Simulation summary

Mg2ZrPt9 [P4/mmm], neutral Mg vacancy, 24-atom cell / r2SCAN meta-GGA / mean outward shift of the defect site's first shell of neighbours: -0.038 Å / largest shift of a host atom: 0.076 Å
Pd5Cu5B2 [F-43m], neutral Pd vacancy (VPd) (14-fold site), 24 atoms/cell / r2SCAN meta-GGA / mean outward shift of the defect site's first shell of neighbours: -0.013 Å / largest shift of a host atom: 0.095 Å
PbSnSSe [Pm], neutral Pb-on-Sn antisite (next to 3 Se), 32-atom cell / r2SCAN+rVV10 / mean outward shift of the defect site's first shell of neighbours: 0.071 Å / largest shift of a host atom: 0.072 Å
BaSiF6 [Fm-3m], neutral F vacancy, 32-atom cell / r2SCAN meta-GGA / mean outward shift of the defect site's first shell of neighbours: -0.066 Å / largest shift of a host atom: 0.080 Å
In2Ga3P3S3 [Pm], neutral Ga vacancy (VGa) (next to 4 P), 33 atoms/cell / r2SCAN meta-GGA / mean outward shift of the defect site's first shell of neighbours: -0.210 Å / largest shift of a host atom: 0.322 Å
MgHf2O5 [Cmc21], neutral Hf-on-Mg antisite (HfMg), 32 atoms/cell / HSE06 hybrid DFT / mean outward shift of the defect site's first shell of neighbours: -0.055 Å / largest shift of a host atom: 1.007 Å
Ga2AlN3 [P31m], neutral Ga vacancy (site 2 of 2), 36-atom cell / r2SCAN meta-GGA / mean outward shift of the defect site's first shell of neighbours: 0.199 Å / largest shift of a host atom: 0.209 Å
Co7Ga [Fm-3m], neutral Co vacancy (VCo) (next to 12 Co), 32 atoms/cell / DFT (PBEsol) / mean outward shift of the defect site's first shell of neighbours: -0.037 Å / largest shift of a host atom: 0.037 Å
MgY3Co8 [R3m], neutral Y vacancy (next to 12 Co and 4 Y), 36-atom cell / DFT (PBEsol) / mean outward shift of the defect site's first shell of neighbours: -0.033 Å / largest shift of a host atom: 0.549 Å
ZrTi3C3N [R3m], neutral Zr vacancy, 32-atom cell / r2SCAN meta-GGA / mean outward shift of the defect site's first shell of neighbours: 0.080 Å / largest shift of a host atom: 0.110 Å
Mn2O3 [Ia-3], neutral O vacancy, 40-atom cell / r2SCAN meta-GGA / mean outward shift of the defect site's first shell of neighbours: -0.035 Å / largest shift of a host atom: 0.235 Å
Ti4Cu3Al [P4mm], neutral Ti vacancy (VTi) (site 4 of 4), 32 atoms/cell / r2SCAN meta-GGA / mean outward shift of the defect site's first shell of neighbours: -0.066 Å / largest shift of a host atom: 0.239 Å